First-principles data

r2SCAN + T-matrix and Boltzmann transport gives a Ga-for-Al substitution in zinc-blende aluminum phosphide (space group F-43m, #216) (electrically neutral, 1x10^20 defects/cc) (remark: this method missed its lab check) a reduction of the lattice thermal conductivity at 300 K of 41 % and an added thermal resistivity at 300 K of 6.6 m K/kW.